{"formula": "6H-SiC", "sg": "P63mc", "case": "+3% axial strain in the [0001] direction", "xc": "PET-OMat-S (machine-learned potential)", "directionally averaged lattice thermal conductivity κ_L at 300 K [W/(m·K)]": 266.8, "phonon thermal conductivity perpendicular to the c-axis at 300 K [W/(m·K)]": 302.9, "phonon thermal conductivity along the c-axis at 300 K [W/(m·K)]": 194.6, "average lattice thermal conductivity of the isotopically pure crystal at 300 K [W/(m·K)]": 297.1, "lab value": "unstrained SiC (6H, P63mc): thermal conductivity 5 W/(cm K), thermal conductivity 4.9 W/(cm K) (in the basal plane, 298 K), thermal conductivity 273 W/(m K) (single crystal, along c, 300 K, semi-insulating)"}
{"formula": "gahnite (Al2ZnO4)", "case": "3 GPa", "xc": "PET-OMat-S (machine-learned potential)", "directionally averaged lattice thermal conductivity κ_L at 300 K [W/(m·K)]": 25.49, "average lattice thermal conductivity of the isotopically pure crystal at 300 K [W/(m·K)]": 26.24, "lab value": "Al2ZnO4 (Fd-3m) at ambient pressure: thermal conductivity 27.3 W/(m K) (ceramic, 97.0% dense, xenon flash)"}
{"formula": "c-BP", "xc": "PET-MAD-S 1.6 (machine-learned potential)", "directionally averaged lattice thermal conductivity κ_L at 300 K [W/(m·K)]": 463.3, "average lattice thermal conductivity of the isotopically pure crystal at 300 K [W/(m·K)]": 511.2, "lab value": "thermal conductivity 540 W/(m K)"}
{"formula": "cubic ordered Al0.75In0.25P", "sg": "P-43m", "xc": "PET-OMat-S (machine-learned potential)", "directionally averaged lattice thermal conductivity κ_L at 300 K [W/(m·K)]": 29.95, "average lattice thermal conductivity of the isotopically pure crystal at 300 K [W/(m·K)]": 30.03}
{"formula": "diamond (C)", "case": "+1.6% equibiaxial strain in (001)", "xc": "PET-OMat-S (machine-learned potential)", "directionally averaged lattice thermal conductivity κ_L at 300 K [W/(m·K)]": 1896, "phonon thermal conductivity perpendicular to the c-axis at 300 K [W/(m·K)]": 1906, "phonon thermal conductivity along the c-axis at 300 K [W/(m·K)]": 1877, "average lattice thermal conductivity of the isotopically pure crystal at 300 K [W/(m·K)]": 2698, "lab value": "unstrained C (diamond, Fd-3m): thermal conductivity 19.5 W/(cm K) (300 K), thermal conductivity 19.5 W/(cm K) (polycrystal, 298 K, CVD, 0.5 mm thick, 30 um grains, steady-state heat flow), thermal conductivity 2000 W/(m K) (293 K)"}
{"formula": "CdCl2-type CdBr2", "case": "+1.2% equibiaxial strain in (0001)", "xc": "PET-OMat-S+D3(BJ) (machine-learned potential)", "directionally averaged lattice thermal conductivity κ_L at 300 K [W/(m·K)]": 1.446, "phonon thermal conductivity perpendicular to the c-axis at 300 K [W/(m·K)]": 1.868, "phonon thermal conductivity along the c-axis at 300 K [W/(m·K)]": 0.601, "average lattice thermal conductivity of the isotopically pure crystal at 300 K [W/(m·K)]": 1.449}
{"formula": "cubic ordered Mg0.75Zn0.25O", "sg": "Pm-3m", "xc": "PBEsol", "directionally averaged lattice thermal conductivity κ_L at 300 K [W/(m·K)]": 21.28, "average lattice thermal conductivity of the isotopically pure crystal at 300 K [W/(m·K)]": 22.12}
{"formula": "cubic BaF2", "case": "+3% axial strain in the [110] direction", "xc": "PET-OMAD-S (machine-learned potential)", "directionally averaged lattice thermal conductivity κ_L at 300 K [W/(m·K)]": 4.285, "average lattice thermal conductivity of the isotopically pure crystal at 300 K [W/(m·K)]": 4.292, "lab value": "unstrained BaF2 (cubic, Fm-3m): thermal conductivity 11.7 W/(m K) (286 K)"}
{"formula": "rhombohedral AlBN2", "sg": "R3m", "xc": "PET-MAD-S 1.6 (machine-learned potential)", "directionally averaged lattice thermal conductivity κ_L at 300 K [W/(m·K)]": 34.07, "phonon thermal conductivity perpendicular to the c-axis at 300 K [W/(m·K)]": 28.33, "phonon thermal conductivity along the c-axis at 300 K [W/(m·K)]": 45.55, "average lattice thermal conductivity of the isotopically pure crystal at 300 K [W/(m·K)]": 34.47}
{"formula": "trigonal ordered In0.5Al0.5P0.5As0.5", "sg": "P3m1", "xc": "PET-MAD-S 1.6 (machine-learned potential)", "directionally averaged lattice thermal conductivity κ_L at 300 K [W/(m·K)]": 35.49, "phonon thermal conductivity perpendicular to the c-axis at 300 K [W/(m·K)]": 38.30, "phonon thermal conductivity along the c-axis at 300 K [W/(m·K)]": 29.88, "average lattice thermal conductivity of the isotopically pure crystal at 300 K [W/(m·K)]": 35.58}
{"formula": "rhombohedral TlNaO2", "sg": "R-3m", "case": "-3% equibiaxial strain in (0001)", "xc": "PET-MAD-S 1.6 (machine-learned potential)", "directionally averaged lattice thermal conductivity κ_L at 300 K [W/(m·K)]": 7.470, "phonon thermal conductivity perpendicular to the c-axis at 300 K [W/(m·K)]": 8.620, "phonon thermal conductivity along the c-axis at 300 K [W/(m·K)]": 5.170, "average lattice thermal conductivity of the isotopically pure crystal at 300 K [W/(m·K)]": 7.482}
{"formula": "zincblende GaP", "sg": "F-43m", "case": "0.5 GPa", "xc": "PET-MAD-S 1.6 (machine-learned potential)", "directionally averaged lattice thermal conductivity κ_L at 300 K [W/(m·K)]": 100.4, "average lattice thermal conductivity of the isotopically pure crystal at 300 K [W/(m·K)]": 110.5, "lab value": "GaP (F-43m): thermal conductivity 110 W/(m K) (298 K, undoped)"}
{"formula": "rocksalt CaSe", "sg": "Fm-3m", "xc": "PBEsol", "directionally averaged lattice thermal conductivity κ_L at 300 K [W/(m·K)]": 15.18, "average lattice thermal conductivity of the isotopically pure crystal at 300 K [W/(m·K)]": 16.50}